DFT results

r²SCAN predicts that Mn3Co2RuAs3 (space group Amm2) has a zz component of the Co electric-field-gradient tensor in its principal axis system of -2.98 ×10²¹ V/m², a Co quadrupolar asymmetry parameter η_Q of 0.45, a magnitude of e²qQ/h at the Co site of 30.3 MHz, a highest Co NQR frequency of 6.35 MHz, a zz component of the Ru electric-field-gradient tensor in its principal axis system of 1.17 ×10²¹ V/m² and a Ru quadrupolar asymmetry parameter η_Q of 0.31.
r²SCAN gives CdBiO3 (space group #146) an E_form of -1.2 eV/atom.
r²SCAN gives IrPdBiO6 (space group #102) a shortest Ir–O distance of 1.93 Å, a shortest Pd–O distance of 2.04 Å and a shortest Bi–O distance of 2.15 Å.
r²SCAN+rVV10 predicts that MnCe3K3S8 (space group #166) has a magnetization M of 0.4 Bohr magnetons per atom.